| compound | space group | system | theory | electron work function [eV] |
|---|---|---|---|---|
| tetragonal Ag$_8$Al | I4/mmm, no. 139 | (100) surface, film 8.5 angstroms in thickness | r2SCAN+D4 | 4.22 |